* Ir deposition on an Ir(111) substrate by thermal ALD with sequential exposures to IrCl₃ and then HCOOH, doses: 10 Pa for 2 s then 100 Pa for 10 s, with 5 s purges: a mean-field microkinetic model on optB88-vdW//rev-vdW-DF2 (worse than guessing on published processes) (remark: this model missed its lab check; unlimited, CVD-like growth from an endless supply of gas) net Ir deposition per ALD cycle at 300 °C 22 atoms/nm², net Ir deposition per ALD cycle at 400 °C 1500 atoms/nm²